{"formula": "Ca2SnGeS4", "sg": "P2/m, no. 10", "xc": "B3LYP", "calculated minimum direct energy gap [eV]": 2.383, "isotropic shear modulus μ (Hill approximation) [GPa]": 35.84, "Young's modulus E in the Hill approximation [GPa]": 88.72, "Poisson's ratio (Hill)": 0.238, "longitudinal sound velocity vl (polycrystalline) [km s⁻¹]": 5.505, "polycrystalline transverse sound velocity [km s⁻¹]": 3.229}